DFT results

- H_i point defect near the interface of a-Al2O3 on a-SiO2, host a-SiO2, depth from interface 2: 4.3 Å, bonded neighbors: 1 O at q = +1, 1 Si at q = -1: HSE06 (remark: one site in one model; its rebonding leaves an atom further out short of a bond; the H stays a proton, with its electrons on the stack's own atoms; this method missed its lab check) isotropic part of the 29Si hyperfine tensor at the atom with the largest spin, charge state 0 -1167.5 MHz
- amorphous gallium zinc oxide with an atomic Ga:Zn ratio of 5:1, Ga atom (bonded to 5 O; 3.56 Å from the defect) at interstitial H (charge +1; as a hydroxyl; nearest metals Ga at 2.3 Å, Ga at 2.8 Å, Ga at 2.9 Å, Zn at 2.9 Å and Ga at 3.1 Å): HSE06 on r²SCAN geometries (remark: such values missed their lab check; a learned potential made the glass) NQCC C_Q for Ga-71 25.5 MHz
- HfN in Fm-3m, cubic, dissolved Fe, chemical-potential range limited by precipitation of the pure elements or by vacancies forming spontaneously, without other compounds as competing phases: r²SCAN (remark: this method missed its lab check) activation energy for Hf-vacancy-mediated diffusion at equilibrium under Hf-rich conditions, referenced to the most stable site 4.09 eV, activation energy for N-vacancy-mediated diffusion at equilibrium under Hf-rich conditions, referenced to the most stable site 3.41 eV, activation energy for Hf-vacancy-mediated diffusion at equilibrium under N-rich conditions, referenced to the most stable site 3.20 eV, activation energy for N-vacancy-mediated diffusion at equilibrium under N-rich conditions, referenced to the most stable site 6.06 eV
- amorphous Si2N2O with 1.7 NH2, 3.4 OH and 3.4 NH per nm², reaction NH2* + N2H4 → NHNH2* + NH3 (surface group's replacement), slab area 1.18 nm² per cell: r²SCAN+rVV10 (remark: not checked against measurements; its edge-sharing tetrahedra may be unusually reactive; one patch of a glass that a learned potential made) reaction energy from separated reactants to separated products -0.09 eV, E(adsorbed products before desorption) − E(separated reactants) -0.61 eV, energy change on desorption of the product molecule (adsorbed → gas) 0.52 eV